- alpha-Al2O3 (No. 167), ruthenium-on-aluminum substitution, charge 0, spin 1/2, about C3 symmetry, nucleus: Al with 6 O at 1.85 to 1.99 Å, 3.54 Å from the atom with the most spin, mean of 3 alike: PBEsol on HSE06 geometries ²⁷Al quadrupolar coupling constant -3.11 MHz, net spin within the atom's Voronoi cell 0.002 electrons